DFT results

Crystal & Symmetry & Functional & Result \\
\hline
CoPd$_5$ & No. 189 & PET-OMat-S (machine-learned potential) & elastic constant C44 32.95 GPa; Poisson's ratio (Hill average) 0.372; longitudinal speed of sound in a polycrystal 4.406 km/s; transverse speed of sound in a polycrystal 1.991 km/s; elastic Debye temperature 272.5 K \\
RbAgTe & No. 194 & PET-OMat-S+D3(BJ) (machine-learned potential) & elastic constant C44 12.59 GPa; Poisson's ratio (Hill average) 0.241; longitudinal speed of sound in a polycrystal 2.976 km/s; transverse speed of sound in a polycrystal 1.738 km/s; elastic Debye temperature 178.0 K \\
Ta$_2$VNi & No. 123 & MACE-MPA-0 (machine-learned potential) & elastic constant C44 47.11 GPa; Poisson's ratio (Hill average) 0.374; longitudinal speed of sound in a polycrystal 4.398 km/s; transverse speed of sound in a polycrystal 1.970 km/s; elastic Debye temperature 267.7 K \\
HgCd$_4$STe$_4$ & No. 160 & PET-MAD-S 1.6 (machine-learned potential) & elastic constant C44 10.49 GPa; Poisson's ratio (Hill average) 0.360; longitudinal speed of sound in a polycrystal 3.105 km/s; transverse speed of sound in a polycrystal 1.454 km/s; elastic Debye temperature 151.6 K \\
Al3P2As & I-4m2 & MACE-MPA-0 (machine-learned potential) & elastic constant C44 58.04 GPa; Poisson's ratio (Hill average) 0.304; Vickers hardness (empirical estimate) 6.349 GPa; longitudinal speed of sound in a polycrystal 7.300 km/s; transverse speed of sound in a polycrystal 3.872 km/s; elastic Debye temperature 463.4 K \\
FrLuSe$_2$ & No. 194 & PET-MAD-S 1.6 (machine-learned potential) & elastic constant C44 14.31 GPa; Poisson's ratio (Hill average) 0.257; longitudinal speed of sound in a polycrystal 2.907 km/s; transverse speed of sound in a polycrystal 1.662 km/s; elastic Debye temperature 172.2 K \\
ZrV$_2$C$_2$ & No. 166 & MACE-MPA-0 (machine-learned potential) & elastic constant C44 36.08 GPa; Poisson's ratio (Hill average) 0.342; longitudinal speed of sound in a polycrystal 6.755 km/s; transverse speed of sound in a polycrystal 3.309 km/s; elastic Debye temperature 485.5 K \\
Ta$_2$MoNi & No. 123 & PET-OMat-S (machine-learned potential) & elastic constant C44 57.37 GPa; Poisson's ratio (Hill average) 0.351; longitudinal speed of sound in a polycrystal 4.685 km/s; transverse speed of sound in a polycrystal 2.246 km/s; elastic Debye temperature 300.0 K \\